DFT results

* low-density amorphous InGaZnO4 (4.75 g/cm³), In atom (bonded to 5 O; 3.54 Å from the defect) at an O vacancy (charge +2; the missing O was bonded to 1 In and 3 Zn; nearest metals In at 2.0 Å, Zn at 2.0 Å, Zn at 2.3 Å, Zn at 3.1 Å and Zn at 3.2 Å): LAK on r2SCAN geometries (remark: such values missed their lab check, which had only other elements; a learned potential made the glass; the sign means little, as η is near 1) nuclear quadrupole interaction constant C_Q(¹¹⁵In) -208 MHz